{"formula": "[GeF5(OH)]2− in water", "case": "singlet with an octahedral ligand arrangement", "xc": "ωB97M-V/SMD//B3LYP-D4 with no outer waters", "intrinsic atomic orbital charge on Ge [e]": 1.84, "mean intrinsic atomic orbital charge per F ligand [e]": -0.66, "intrinsic atomic orbital charge on the hydroxide ligand [e]": -0.56, "intrinsic atomic orbital charge on the most positive H [e]": 0.386}
{"formula": "[Ge(C2H3O2)(C2H4O2)(OH)3] in water", "case": "trigonal bipyramidal, singlet, ligand bound by 2 carboxyl O, protonated at carboxyl O; ligand, in any protonation state: acetate", "xc": "ωB97M-V/SMD//B3LYP-D4 with no outer waters", "intrinsic atomic orbital charge on Ge [e]": 1.74, "intrinsic atomic orbital charge on the C2H3O2 ligand [e]": -0.52, "intrinsic atomic orbital charge on the C2H4O2 ligand [e]": 0.12, "mean intrinsic atomic orbital charge per hydroxide ligand [e]": -0.45, "intrinsic atomic orbital charge on the most positive H [e]": 0.415}
{"formula": "aqueous [Ge(C4H4O6)(OH)3(H2O)]⁻", "case": "distorted octahedral, singlet, ligand bound by 1 alcohol O and 1 carboxyl O, protonated at alcohol O and carboxyl O; ligand, in any protonation state: L-tartrate", "xc": "ωB97M-V/SMD//B3LYP-D4 with no outer waters", "intrinsic atomic orbital charge on Ge [e]": 1.68, "intrinsic atomic orbital charge on the L-tartrate ligand [e]": -1.31, "mean intrinsic atomic orbital charge per hydroxide ligand [e]": -0.49, "intrinsic atomic orbital charge on the water ligand [e]": 0.12, "intrinsic atomic orbital charge on the most positive H [e]": 0.423}
{"formula": "[Ge(HO2)2(OH)2(H2O)] in water", "case": "trigonal bipyramidal, singlet, ligand bound by 2 O, protonated at O ×2; ligand, in any protonation state: peroxide", "xc": "ωB97M-V/SMD//B3LYP-D4 with no outer waters", "intrinsic atomic orbital charge on Ge [e]": 1.73, "mean intrinsic atomic orbital charge per HO2 ligand [e]": -0.51, "intrinsic atomic orbital charge on the water ligand [e]": 0.18, "mean intrinsic atomic orbital charge per hydroxide ligand [e]": -0.45, "intrinsic atomic orbital charge on the most positive H [e]": 0.445}
{"formula": "[GeCl6]2− in water", "case": "singlet with an octahedral ligand arrangement", "xc": "ωB97M-V/SMD//B3LYP-D4 with no outer waters", "intrinsic atomic orbital charge on Ge [e]": 0.92, "mean intrinsic atomic orbital charge per Cl ligand [e]": -0.49}
{"formula": "aqueous species GeCl4(OH)(H2O)⁻", "case": "singlet with an octahedral ligand arrangement", "xc": "ωB97M-V/SMD//B3LYP-D4 with no outer waters", "intrinsic atomic orbital charge on Ge [e]": 1.16, "mean intrinsic atomic orbital charge per Cl ligand [e]": -0.46, "intrinsic atomic orbital charge on the hydroxide ligand [e]": -0.49, "intrinsic atomic orbital charge on the water ligand [e]": 0.18, "intrinsic atomic orbital charge on the most positive H [e]": 0.432}
{"formula": "[Ge(C2O4)(OH)2(H2O)2] in water", "case": "octahedral, singlet, ligand bound by 2 carboxyl O; ligand, in any protonation state: oxalate", "xc": "ωB97M-V/SMD//B3LYP-D4 with no outer waters", "intrinsic atomic orbital charge on Ge [e]": 1.72, "intrinsic atomic orbital charge on the oxalate ligand [e]": -1.26, "mean intrinsic atomic orbital charge per hydroxide ligand [e]": -0.48, "mean intrinsic atomic orbital charge per water ligand [e]": 0.24, "intrinsic atomic orbital charge on the most positive H [e]": 0.456}